Simulation summary

Compound, Space group, Case, Theory, Result
ordered Ge3.5Si1.5C3, #8, "P at the C position (site 1 of 6), dopant: P, 16.7%", TPSS, D(E) averaged from about 0.4 eV below to about 0.4 eV above E_F 0.172 states/eV per atom
Sc2Te3, R-3c, "(0001) surface, 13.2 Å film", r²SCAN, electron affinity χ 5.1 eV
Ga3Al2AsP3Sb, C2, -, PBEsol, electron effective mass m* 0.16 m₀
YMn2Al2C, #123, "neutral Al vacancy, 24-atom host supercell", r²SCAN, "avg. 1NN radial relaxation around the defect (+ outward, − inward) 0.005 Å; largest host-atom relaxation distance 0.068 Å"
Ti3C2Si, P63/mmc, -, rev-vdW-DF2, D(E) averaged from about 0.4 eV below to about 0.4 eV above E_F 0.307 states/eV per atom
Sc4ZrTi6Mn5P8, Cmm2, -, SevenNet-l3i5 (machine-learned potential), mean atomic volume 15 Å3/atom
Ag2CdSiS4, Pmn21, "Pb substituting for Ag, 1 in 8", r²SCAN, cell length a 7.586 Å; lattice parameter b 7.203 Å; lattice parameter c 6.675 Å; mean dopant–neighbour distance over the 4 closest atoms 2.902 Å; relative change in volume per atom 2.461 %
Cd5ZnSTe5, #156, -, HSE06, theoretical largest spacing between adjacent energy levels near the Fermi level 1.163 eV; theoretical HOMO-LUMO gap 1.163 eV
Sn2Ge3Se2Te3, R3m, "(11-20) surface, 6.3 Å film", PBEsol, ionization potential (IP) 4.7 eV
Ti2IrSi2, #12, "(010) facet, 7.7 Å thin film", PBEsol, WF 4.6 eV
Pd3In, #221, "Ge at the In position, 1 out of 8", LDA, D(E) averaged from about 0.4 eV below to about 0.4 eV above E_F 0.758 states/eV per atom
TaWCr2, Fm-3m, "(110) surface, 8.6 Å film", PBEsol, D(E) averaged from about 0.2 eV below to about 0.2 eV above E_F 0.976 states/eV per atom